Computed values

## a Si vacancy with added 2 H near the interface of SiO2 on Si0.75Ge0.25(001) strained to Si, 0.9 Å into the Si0.75Ge0.25 from interface 1
r²SCAN results
remark: one site in one model; one charge is only metastable; includes a wider rearrangement of the stack; the same calculation in HSE06 missed its lab check
ε(+1/0) − E_VBM, Si0.75Ge0.25: -1.44 eV